[r²SCAN] cubic Mg2NY6 (space group Fm-3m, no. 225): atomic volume = 26.9 Å³/atom
[PBEsol] tetragonal ordered Sn0.2Si0.8 (space group I-4m2, no. 119), biaxially strained by -2% in the (001) plane (remark: doubtful: the gap is so narrow that the bands may be crossed or inverted): computed E_gap = 0.04 eV
[revTPSS] orthorhombic NbSi6V2 (space group C222, no. 21) (remark: doubtful: it includes the strain energy of another functional's geometry): E_form = -0.64 eV atom⁻¹
[MACE-MPA-0 (machine-learned potential)] orthorhombic FeMnPdPt (space group Imm2, no. 44): Debye temperature (elastic) = 334.4 K
[rMS-RPBEl] trigonal ordered Sn0.5Si4.5C (space group P3m1, no. 156): near-Fermi-level density of states (DOS, window half-width ≈ 0.4 eV) = 0.122 states/eV per atom
[SevenNet-0 (machine-learned potential)] Na3SeO4F (space group I4/mcm): E_form = -1.61 eV atom⁻¹
[r²SCAN] Pt7Ni5 (space group Pmm2), -1% biaxial strain in the (010) plane: near-Fermi-level density of states (DOS, window half-width ≈ 0.4 eV) = 0.825 states/eV per atom, spin polarization near the Fermi level = -39.02 %, highest spin magnetic moment among all atomic sites = 1.078 μ_B
[HSE06@PBE] hexagonal ordered Mg0.5Cd0.5Se (space group P-6m2, no. 187): computed E_gap = 1.04 eV
[PBEsol+DMFT] trigonal C3Hf5TaV (space group P3m1, no. 156), under 1.5 GPa: computed E_gap = 0.00 eV
[PBEsol] trigonal Cu4In3Ni (space group P3m1, no. 156) (remark: doubtful): c = 16.71 Å
[PBEsol] MgCoCu2B (space group P4/mmm): elastic tensor component C33 = 351.4 GPa, elastic tensor component C44 = 35.73 GPa, Voigt-Reuss-Hill Poisson ratio ν_VRH = 0.325, longitudinal wave velocity of the polycrystalline aggregate = 5.974 km s⁻¹, transverse sound velocity v_t of the polycrystalline aggregate = 3.040 km s⁻¹, Debye temperature (elastic) = 446.4 K
[HSE06] tetragonal Np2Te5 (space group P42/nmc, no. 137), uniaxial strain ∥ [110]: +1%: computed E_gap = 0.00 eV
[PET-OMat-S (machine-learned potential)] orthorhombic AuNiZn10 (space group Imm2, no. 44): G_Hill = 35.87 GPa, polycrystalline Young's modulus (Hill) = 95.38 GPa, Voigt-Reuss-Hill Poisson ratio ν_VRH = 0.330, longitudinal wave velocity of the polycrystalline aggregate = 4.017 km s⁻¹, transverse sound velocity v_t of the polycrystalline aggregate = 2.026 km s⁻¹, Debye temperature (elastic) = 278.0 K
[PBEsol] Ta3W5 (space group R32) (remark: doubtful: two programs disagree under PBEsol): n at 589 nm = 3.717, imaginary refractive index (589 nm) = 4.294
[PBEsol] orthorhombic ordered In0.8Al0.2P0.8Sb0.2 (space group Imm2, no. 44), biaxially strained by +3% in the (001) plane: atomic volume = 26.5 Å³/atom
[rigid-ion Morse (force field)] CaGe2O5 (space group P-1), +1% biaxial strain in the (010) plane (remark: doubtful): elastic strain energy = 2.119 meV/atom, mean biaxial stress (tension positive) = 2.846 GPa
[PBEsol+DMFT] rhombohedral BiFeO3 (space group R-3c, no. 167): maximum long-time d-shell magnetic moment in the paramagnetic phase = 4.667 μ_B, maximum equal-time d-shell moment = 4.697 μ_B
[r²SCAN] rhombohedral CGe8Pb (space group R3m, no. 160): atomic volume = 22.3 Å³/atom
[DSH] orthorhombic Cs3NbO2S2 (space group Imm2, no. 44), lattice parameters set to Cs3VO2S2 values: computed E_gap = 5.55 eV
[r²SCAN+SOC] tetragonal CdIn5La (space group P4/mmm, no. 123) (remark: doubtful): near-Fermi-level density of states (DOS, window half-width ≈ 0.2 eV) = 0.345 states/eV per atom
[vdW-DF3-opt1] hexagonal CuGeLa (space group P-6m2, no. 187): atomic volume = 21.3 Å³/atom
[PBE0] monoclinic ordered Sc0.25Ga0.5Al0.25N (space group Pm, no. 6), under 2 GPa: computed E_g^dir = 4.799 eV
[HSE06] monoclinic Bi2S2Sb (space group C2/m, no. 12), lattice parameters set to Bi2AsS2 values: computed E_gap = 0.36 eV
[r²SCAN+D3(BJ)] monoclinic C6Cl2S4Sb2 (space group P21/c, no. 14): density ρ = 2.708 g/cc, average nearest-neighbor distance ⟨d_NN⟩ = 1.693 Å, unit-cell parameter a = 3.565 Å, b lattice parameter = 11.06 Å, c = 16.28 Å, conventional unit cell angle β = 100.5 deg
[PET-OMat-S (machine-learned potential)] Nb3W5 (space group Im-3m), -3.6% biaxial strain in the (001) plane: elastic strain energy = 60.59 meV/atom, mean biaxial stress (tension positive) = -17.03 GPa
[HSE06] B2 AuTi (space group Pm-3m, no. 221), under 5 GPa: computed E_gap = 0.00 eV
[PBEsol] monoclinic AsCl3Zn3 (space group Pm, no. 6): reciprocal of the direction-averaged inverse hole effective mass = 0.291 m_0, G_Hill = 12.45 GPa, polycrystalline Young's modulus (Hill) = 32.38 GPa, Voigt-Reuss-Hill Poisson ratio ν_VRH = 0.300, longitudinal wave velocity of the polycrystalline aggregate = 3.494 km s⁻¹
[r²SCAN+SOC] FePd3B4 (space group Pmm2), spins up-up-down: highest spin magnetic moment among all atomic sites = 1.954 μ_B, highest atom-resolved orbital moment m_L in absolute value = 0.015 μ_B
[r²SCAN] K2ZrTaC6 (space group Fm-3m): computed E_gap = 0.00 eV
[PBEsol] orthorhombic HfMo5 (space group Cmmm, no. 65), lattice parameters set to TiMo5 values: near-Fermi-level density of states (DOS, window half-width ≈ 0.2 eV) = 0.453 states/eV per atom, G_Hill = 120.1 GPa, polycrystalline Young's modulus (Hill) = 316.8 GPa, Voigt-Reuss-Hill Poisson ratio ν_VRH = 0.319, longitudinal wave velocity of the polycrystalline aggregate = 6.154 km s⁻¹, transverse sound velocity v_t of the polycrystalline aggregate = 3.172 km s⁻¹
[r²SCAN] tetragonal Cl2Po (space group P4/mmm, no. 123), P4/mmm starting geometry: E_form = -0.29 eV atom⁻¹
[r²SCAN] Fe2AuCo2NiGa2 (space group P-4m2) (remark: doubtful: it relaxed to a cell whose proportions differ from the given one's by over 8%; without LO-TO splitting): highest phonon wavenumber at q = 0 (without LO–TO splitting) = 264 cm⁻¹